Calculated properties

1. ferroelectric LiTaO$_3$, Co incorporated on the Li sublattice (Co$_{Li}$): r²SCAN μ_Co in the PAW sphere at defect charge state q = +5 1.26 Bohr magnetons, μ_Co in the PAW sphere at defect charge state q = +4 1.18 Bohr magnetons, μ_Co in the PAW sphere at defect charge state q = +3 0.86 Bohr magnetons, μ_Co in the PAW sphere at defect charge state q = +1 2.66 Bohr magnetons, μ_Co in the PAW sphere at defect charge state q = 0 2.03 Bohr magnetons